At the r²SCAN level, Ta₃Be₂ in P4/mbm shows a total magnetic moment per atom of 0.00 μ_B/atom.
At the r²SCANh level, Li7BiO6 in R3 (remark: without LO-TO splitting) shows a highest optical phonon frequency at Γ of 668 cm-1.
According to r²SCAN+rVV10, RhSnS in P2₁/c has a K_0 of 131 GPa.
At the r²SCAN level, Al₂Te₃ in Cc shows a r2SCAN-BTE phonon thermal conductivity at room temperature, maximised over all directions of 4.26 W/(m K).
According to r²SCAN, ilmenite-type MnSnO3 in R-3 has a maximum local magnetic moment of 4.16 μB, a magnetic polarization J of 0.00 T and an energy advantage of parallel spin alignment over the best alternative arrangement of -20 meV per magnetic atom.
According to r²SCAN+rVV10, Ba2Ag2Se3 in C2/m has a heat of formation of -1.38 eV atom⁻¹.
At the r²SCAN+rVV10 level, the (021) surface of Tb3AlS6 in Cmc21 shows a surface energy γ of 0.82 J/m².
At the Boltzmann equation in r²SCAN+rVV10, with Ag's mass set to 7 level, chalcopyrite AgGaSe₂ (temperature: 300, mass of: Ag, mass: 7.0) shows a mean relative phonon linewidth at room temperature (BTE, r2SCAN, one element's mass changed) of 10.55 %.
At the HSE level, β-GaO(OH) in Pmn2₁ (temperature: 300) shows a lattice contribution to the thermal conductivity at room temperature, maximum over all directions (Boltzmann transport, HSE06) of 15.64 W/(m K), a mean phonon thermal conductivity κ_ph at room temperature for isotopically pure material (Boltzmann transport, HSE06) of 11.01 W/(m K), a 4-phonon scattering normalised by total scattering for heat-transporting modes at room temperature (phonon Boltzmann equation, HSE06 hybrid DFT) of 5.5 %, a phonon mean free path at 50% cumulative lattice thermal conductivity at room temperature (BTE, HSE06) of 27.5 nm, a κ_L along a at room temperature (HSE06, BTE) of 15.64 W/(m K) and a lattice thermal conductivity along the b axis at room temperature from the Boltzmann transport equation with HSE06 of 8.42 W/(m K).
At the r²SCAN+rVV10 level, CaCuN in P4₂/mmc shows a K_0 of 106 GPa.
At the r²SCAN level, the (100) surface of Ca(IO3)2·H2O in P21/c shows a surface energy γ of 0.31 J/m².
According to rev-vdW-DF2, Nb3WSe2S6 in Imm2 has a heat of formation of -1.00 eV atom⁻¹.